Computed values

Ga3AlP3Sb (Amm2, No. 38)
functional: GGA-PBEsol
bulk modulus B0: 72 GPa

LuTaN2 (P6_3/mmc, No. 194)
functional: PET-MAD-S 1.6 (machine-learned potential)
lowest zone-centre optic mode frequency (negative when imaginary): 92.06 1/cm

SrAgO2 (Cmmm, No. 65)
functional: r²SCAN
unit-cell edge length a: 7.225 Å
cell parameter along the b axis: 9.988 Å
c lattice constant: 3.392 Å
volumetric mass density: 6.172 g/cm^3
average nearest-neighbor distance ⟨dNN⟩: 2.211 Å

HfZr3C2As2 (P3m1)
functional: MACE-MPA-0 (machine-learned potential)
elastic modulus C44: 102.7 GPa
Poisson's ratio from the Hill-averaged bulk and shear moduli: 0.259
polycrystalline longitudinal sound velocity: 5.583 km/s
shear sound speed (polycrystalline): 3.184 km/s
Debye temperature from elastic wave velocities: 415.1 K